Simulation summary

TiFe₄Ir in F-43m, two-up, two-down spin sequence
functional: DFT-HSE06
remark: doubtful
relative energy ΔE (FM start = 0): 521.3 meV per Fe atom

Zr2PtPd3Si4 in P-4m2
functional: DFT-r2SCAN
DOS near E_F (about ±0.2 eV): 0.399 states/eV per atom
Hill-averaged shear modulus G_H: 52.80 GPa
Hill-averaged Young's modulus: 143.5 GPa
elastic stiffness coefficient c11: 243.6 GPa
elastic stiffness coefficient c12: 123.5 GPa
elastic stiffness coefficient c13: 138.7 GPa

YScOS₂ in P4/nmm
functional: MACE-MPA-0 (machine-learned potential)
ΔE_f: -2.5 eV atom⁻¹

calcium hydride fluoride in P4₂22
functional: DFT-HSE06
calculated energy band gap: 4.6 eV